Simulation summary

When lithium iron(III) pyrophosphate (LiFeP2O7) (P2_1, no. 4) (at 300 K) is calculated with r²SCAN+U, the median heat-carrier MFP is 39 nm, the median speed of heat-carrying phonons is 3.4 km/s and the κ-weighted median phonon relaxation time is 11 ps.
When Ba4PtTi2O10 (Cmce, no. 64) (at 300 K) is calculated with DFT-r2SCAN, the median heat-carrier MFP is 13 nm, the median speed of heat-carrying phonons is 2.3 km/s and the κ-weighted median phonon relaxation time is 5.4 ps.
When calcium thioaluminate (CaAl2S4) (Pnma, no. 62) (at 300 K) is calculated with DFT-r2SCAN, the median heat-carrier MFP is 35 nm, the median speed of heat-carrying phonons is 3.2 km/s and the κ-weighted median phonon relaxation time is 10 ps.
We ran DFT-r2SCAN on Ba4Hf3TiO12 (Amm2, no. 38) (at 300 K) and found that its median heat-carrier MFP is 14 nm, its median speed of heat-carrying phonons is 2.7 km/s and its κ-weighted median phonon relaxation time is 6.3 ps.